First-principles data

[r2SCAN meta-GGA] Ga2Ta5C3 [R-3m]: ρ_calc = 13.26 g/cm3, E_hull (compound itself excluded from the hull) = 0 meV/atom, cohesive energy of the solid = 7.44 eV per atom, DOS at EF = 0.20 per eV per atom
[r2SCAN meta-GGA] stannite SnBeCu2S4: ρ_calc = 4.34 g/cm3, E_hull (compound itself excluded from the hull) = 26 meV/atom, cohesive energy of the solid = 3.93 eV per atom
[r2SCAN meta-GGA] Bi3Nb12WO36 [P1]: ρ_calc = 6.18 g/cm3, E_hull (compound itself excluded from the hull) = 77 meV/atom, cohesive energy of the solid = 6.32 eV per atom
[r2SCAN meta-GGA] Pd23TaSb12Te12 [R3]: ρ_calc = 9.09 g/cm3, E_hull (compound itself excluded from the hull) = 42 meV/atom, cohesive energy of the solid = 3.71 eV per atom, DOS at EF = 0.43 per eV per atom
[r²SCAN+rVV10] zinc-blende SnC: ρ_calc = 6.80 g/cm3, cohesive energy of the solid = 4.87 eV per atom
[r2SCAN meta-GGA] Cu3GdBa2O7 [Pmmm]: ρ_calc = 7.02 g/cm3, E_hull (compound itself excluded from the hull) = 6 meV/atom, cohesive energy of the solid = 5.08 eV per atom, DOS at EF = 0.20 per eV per atom
[r²SCAN+U+rVV10] Rb2NiO2 [I4/mmm]: ρ_calc = 3.95 g/cm3, E_hull (compound itself excluded from the hull) = -35 meV/atom
[r2SCAN meta-GGA] Zr2Sc3Si3 [P63/mcm]: ρ_calc = 4.24 g/cm3, E_hull (compound itself excluded from the hull) = 50 meV/atom, cohesive energy of the solid = 5.48 eV per atom, DOS at EF = 0.84 per eV per atom
[r2SCAN meta-GGA] La4Ge5Si2 [P2/m]: ρ_calc = 6.17 g/cm3, E_hull (compound itself excluded from the hull) = 24 meV/atom, cohesive energy of the solid = 4.83 eV per atom, DOS at EF = 0.40 per eV per atom
[r²SCAN+U] LiCrC2O6 [R-3]: ρ_calc = 3.29 g/cm3, E_hull (compound itself excluded from the hull) = -53 meV/atom
[r²SCAN+U] CoO2 [C2/m]: ρ_calc = 4.81 g/cm3, E_hull (compound itself excluded from the hull) = 159 meV/atom
[r2SCAN meta-GGA] ReP3 [Pnma]: ρ_calc = 7.47 g/cm3, E_hull (compound itself excluded from the hull) = 13 meV/atom, cohesive energy of the solid = 4.84 eV per atom; vs experimental value: ReP3 (phase not stated): density = 7.3 g/cm³ (pycnometer)